At the optB88-vdW level, a (100) slab of orthorhombic ordered Ga$_{0.8}$Al$_{0.2}$As (Imm2, orthorhombic) (film thickness 6.0 Å) shows an electron affinity (EA) of 4.77 eV.
At the r2SCAN level, a (001) film of Ca2CdO3 (about 10 Å thick ({110} on the underlying cubic axes), with Mg for the outermost Ca) shows an electron affinity (EA) of 3.12 eV.